DFT results

We ran r2SCAN on Ba2MnSiN5 (Cc) and found that its density is 5.17 g/cm³ and its cohesive energy is 4.73 eV/atom. We ran r²SCAN+rVV10 on Na₂TcCl₆ (No. 148) and found that its magnetic moment is 0.0 μB per atom. We ran HSE06 on RbLu₃Au₂O₆ (No. 166) and found that its volume is 16 Å³ per atom. When K₄Au₃F₁₃ (No. 83) is calculated with r2SCAN, the volume is 17 Å³ per atom.